Calculated properties

| Compound | Space group | System | Method | Remark | Result |
|---|---|---|---|---|---|
| rhombohedral O₉Sr₃Y₄ | R32 | - | hybrid DFT (HSE06) | - | HSE06 bulk modulus 118 GPa; HSE06 shear modulus G 53 GPa; Young's modulus calculated with HSE06 137 GPa |
| Ti4AlSi7 | I-4m2 | (114) surface | DFT (r2SCAN) | - | specific surface energy 1.79 J/m² |
| monoclinic O₈Sr₂Ti₃ | C2/m | - | hybrid DFT (HSE06) | - | calculated electronic band gap 4.49 eV |
| Fe9Pb2Ge7 | P6/mmm | - | DFT (r2SCAN) | - | formation energy from the elements 0.10 eV atom⁻¹ |
| orthorhombic SbTaZr | Pnma | - | DFT (r2SCAN) | - | D_calc 10.47 g/cm³; signed distance to the hull of all other phases (positive above) 56 meV/atom; cohesive energy (E_coh) 5.87 eV atom⁻¹; DOS at the Fermi level 0.44 per eV per atom |
| hexagonal NRuV₂ | P6₃/mmc | - | DFT (r2SCAN) | - | D_calc 8.10 g/cm³; signed distance to the hull of all other phases (positive above) 48 meV/atom; cohesive energy (E_coh) 5.91 eV atom⁻¹; DOS at the Fermi level 0.57 per eV per atom |
| orthorhombic AsBa₄Br₅ | Immm | - | DFT (r2SCAN) | - | G-modulus 12 GPa; Young's modulus (Y) 29 GPa |
| orthorhombic B₂FeMn | Amm2 | - | DFT (r2SCAN) | - | volume per atom 8.3 A^3/atom |
| Fe2CoGa | F-43m | (311) surface | DFT (r2SCAN) | - | specific surface energy 2.02 J/m² |
| Fe7Rh | Im-3m | - | DFT (r2SCAN) | - | formation energy from the elements -0.07 eV atom⁻¹ |
| triclinic CaNbO₄ | P1̄ | - | HSEsol | - | calculated minimum direct band gap 4.82 eV; D_calc 3.96 g/cm³ |
| triclinic Al₃Fe₃Ge₂ | P1̄ | - | DFT (r2SCAN) | - | net magnetic moment μ 0.00 μ_B/atom |
| orthorhombic NiZn₄Zr (041) | Cmcm | spin polarisation off | DFT (r2SCAN) | - | workfunction 4.32 eV |
| orthorhombic SbSc₂Sn | Cmcm | - | DFT (r2SCAN) | - | bulk modulus K 71 GPa |
| hexagonal GeNi₂ (0001) | P6₃/mmc | spin polarisation off | DFT (r2SCAN) | - | workfunction 4.44 eV |
| orthorhombic Fe₅Ir₃ (112) | Cmmm | - | DFT (r2SCAN) | - | workfunction 4.52 eV |
| tetragonal CuLaNb₂O₇ | I4̄m2 | - | hybrid DFT (HSE06) | - | calculated minimum direct band gap 0.95 eV |
| Na2NbH6 | I4/mmm | - | DFT (r2SCAN) | - | formation energy from the elements -0.21 eV atom⁻¹ |
| Ba2ZnSi2O7 | P-421m | - | G0W0 with the Bethe-Salpeter equation (from r²SCAN) | - | lowest direct exciton energy (G0W0+BSE) 6.35 eV; calculated binding energy of the exciton associated with the optical gap 0.89 eV |
| YCu | Cmcm | - | DFT (r2SCAN) | - | volume per atom 21.5 A^3/atom |
| monoclinic BiFe₂O | P2₁/m | - | DFT (r2SCAN) | - | formation energy from the elements -0.38 eV atom⁻¹ |
| monoclinic Co₂Ga₃La₃ | C2/m | - | DFT (PBEsol) | - | formation energy from the elements -0.50 eV atom⁻¹ |
| orthorhombic CPV₃ | Cmcm | temperature: 300 | Boltzmann equation in r²SCAN | without scattering by electrons; metallic, and in good metals electrons carry most of the heat; the lattice part leaves out scattering by electrons, so may be too high | κ_l,avg (300 K, phonon BTE, r2SCAN) 14.56 W/(m·K); lattice thermal conductivity along the least conductive direction at 300 K (BTE, r2SCAN) 8.44 W/(m·K); max/min LTC anisotropy at 300 K (DFT-r2SCAN + BTE) 2.10 |
| CaBeSbH | P3m1 | - | DFT (r2SCAN) | - | formation energy from the elements -0.67 eV atom⁻¹ |